{"compound": "Ba₂CaSiO", "space_group": "C2/m, no. 12", "method": "DFT (r2SCAN)", "remark": "doubtful: two programs disagree under PBEsol", "Ba–neighbour distance averaged over the 2 closest atoms [angstrom]": 2.710}